Calculated properties

BaIrSi (space group #129) by vdW-DF-cx → net magnetic moment 0.10 μB per atom
Sc4Zr3Ta4C8 (space group #12) by r2SCAN → net magnetic moment 0.00 μB per atom
Zn13AlO14 (space group #143) by r2SCAN → net magnetic moment 0.00 μB per atom
beryllium tungstate (space group #223) by HSE06 → net magnetic moment 0.00 μB per atom